When CrRh6Ga (space group P4/mmm) is calculated with r²SCAN, the bulk modulus is 239 GPa.